Computed values

Formula  Symmetry  Method  E_f [eV/atom]
PuYCsBr6  No. 163  r2SCAN+U  -2.06
NiHo4B14  No. 128  DFT-r2SCAN  -0.70
Zn3PtSc4  No. 47  DFT-r2SCAN  -0.66
Ba2ScRhO6  Fm-3m  DFT-r2SCAN  -2.58
RbYHgBr6  P-31c  r2SCAN+rVV10  -1.55
Rh3ScLa2As4  No. 115  DFT-r2SCAN  -1.16
Zn2NiZr6  No. 189  DFT-r2SCAN  -0.22
Ag2MnAuCl6  P1  r2SCAN+U+rVV10  -0.78
SrCoIrP2  I-4m2  DFT-r2SCAN  -0.87
NpFr2S4  No. 139  r2SCAN+rVV10  -1.38
Mn3NaI8  No. 166  r2SCAN+U+rVV10  -0.83
C4H5N3O5  No. 2  r2SCAN+rVV10  -0.51
Al4ZnPt3Y2  No. 115  DFT-r2SCAN  -1.04
Pt4Ni3V2  No. 12  DFT-r2SCAN  -0.41
BaPd2GeAs  I4/mmm  DFT-r2SCAN  -0.78
ordered Cs0.5K0.5MgAs  No. 99  r2SCAN+rVV10  -0.84